Computed values

Within r²SCAN+rVV10, a surface O atom (bonded to H and Si, and to B of the adsorbate; donating an H bond to O; 0.1 Å below the adsorbate-free surface's top heavy atom) beside intact adsorbed BF3 on α-quartz SiO2(0001) with 9.7 geminal silanols per nm² (coverage 0.70 per nm²) is found to have a bond distance R(O–H) of 1.02 Å, a bond distance R(O–Si) of 1.67 Å, an O(surface)-B(adsorbate) bond distance of 1.62 Å and a H···O distance of the donated hydrogen bond of 1.55 Å. An O atom (bonded to H and C; donating an H bond to O) of intact adsorbed acetylacetone (enol) on Mo(110)-(2×1)-O (θ = 1/2, 3-fold hollow sites) (adsorbed at a surface density of 0.89 × 10¹⁴ per cm²) was studied in r²SCAN+rVV10 (remark: at best metastable, as a reacted form is lower), where its bond distance R(O–H) equals 1.02 Å, its bond distance R(O–C) equals 1.30 Å, its H···O distance of the donated hydrogen bond equals 1.51 Å and its vertical offset Δz from the highest non-H atom of the pre-adsorption surface equals 2.2 Å. An O atom (in H2O2; bonded to H and O, and to Ru of the surface) of reacted O3 (split into H2O2 (with H2 from the slab, on Ru) and O (on Ru)) on H-covered Ru(0001) (θ = 1 ML, fcc sites) (adsorbed at a surface density of 0.99 × 10¹⁴ per cm²) was studied in r²SCAN+rVV10 (remark: other products may be lower), where its bond distance R(O–H) equals 0.97 Å, its O-O bond distance equals 1.45 Å, its length of the O-Ru bond to the substrate equals 2.39 Å and its vertical offset Δz from the highest non-H atom of the pre-adsorption surface equals 2.4 Å. Within r²SCAN+rVV10, a surface O atom (bonded to H and 2 Hf; donating an H bond to O; 0.1 Å above the adsorbate-free surface's top heavy atom) beside reacted H2O (split into OH (on Hf) and H (on O)) on bare monoclinic-phase HfO₂ (1̄11) substrate (adsorbed at a surface density of 0.76 × 10¹⁴ per cm²) (remark: other products may be lower) is found to have a bond distance R(O–H) of 0.99 Å, a smallest bond length d(O–Hf) of 2.13 Å, an O-Hf bond length (max) of 2.18 Å and a H···O distance of the donated hydrogen bond of 1.80 Å.